DFT results

With r2SCAN, we obtain for orthorhombic La<sub>4</sub>PtO<sub>8</sub> (Cmmm, #65) an electron band mass of 0.60 m_e.
Calculations on cubic Gd<sub>3</sub>InO (Pm-3m, #221) with PBEsol yield a magnetic moment of 4.26 μB/atom.
Calculations on tetragonal SrInAlSe<sub>4</sub> (P4/nbm, #125) with r2SCAN yield an electron band mass of 0.29 m_e.
With HSE06, we obtain for Ga2Mg5Bi (I4/mmm) a theoretical bandgap energy of 0.00 eV.
With HSE12s, we obtain for tetragonal ZrPt<sub>5</sub>Co<sub>2</sub> (I4/mmm, #139) (↑↓↑↓ spin stacking of (100) planes) a magnetic moment of 0.00 μB/atom.
With SOGGA, we obtain for orthorhombic ZnIn<sub>2</sub>SnSb<sub>4</sub> (Fmm2, #42) a reflectance (589 nm) of 41.56 %, a refractive index at 589 nm of 3.835, an imaginary refractive index (589 nm) of 1.695, a refractive index at 193 nm of 0.746 and an imaginary refractive index (193 nm) of 2.030.
With HSE06, we obtain for cubic BaSrCrNbO<sub>6</sub> (F-43m, #216) (FM) a maximum atom-resolved spin moment of 2.810 Bohr magnetons.
With r2SCAN, we obtain for C14 TaCo<sub>2</sub> (P6<sub>3</sub>/mmc, #194) (biaxial ε<sub>∥</sub> = +2.4%, (10-10) plane) a length of lattice vector c of 7.891 Å, a D<sub>calc</sub> of 13.01 g/cm^3, a nearest-neighbor distance averaged over all atoms of 2.470 Å, a shortest Co nearest-neighbour distance of 2.329 Å, a longest Co bond length in the first coordination shell of 2.416 Å and a relative change in the (10-10) interplanar spacing of -1.778 %. Measurements on unstrained TaCo2 (α, MgZn2 type, P63/mmc) find a = 4.797, c = 7.827 Å (X-ray diffraction) and a density of 12.73 g/cm³ (X-ray density, X-ray diffraction).